Computed values

Formula  Space group  Theory  Remark  Result
Mn3Fe3Ge2B  P-62m  r²SCAN  -  density 7.53 g/cm³; energy above competing phases 6 meV/atom; cohesive energy 4.39 eV/atom; states at Fermi level 0.42 per eV per atom
orthorhombic CrVGe2  Pbam  r²SCAN  -  density 7.03 g/cm³; energy above competing phases 97 meV/atom; cohesive energy 4.06 eV/atom; states at Fermi level 0.43 per eV per atom
tetragonal ordered Sr0.5Ca0.5S  P4/nmm  r²SCAN  -  density 3.13 g/cm³; energy above competing phases 23 meV/atom; cohesive energy 4.89 eV/atom
BeBH4  C2/m  r²SCAN  the crystal is unstable  energy to give off H2 -0.63 eV per molecule
monoclinic Sn2InCuSiN4  P2_1/c  r²SCAN+rVV10  -  density 6.12 g/cm³; energy above competing phases 133 meV/atom; cohesive energy 4.45 eV/atom
orthorhombic MoZr3N5  Pmc2_1  r²SCAN  -  volume 11.7 Å³ per atom
orthorhombic AlHf3N  Cmcm  SCAN  -  calculated band gap 0.00 eV
monoclinic Nb6Ti2O11  C2/m  r²SCAN+U  -  density 6.10 g/cm³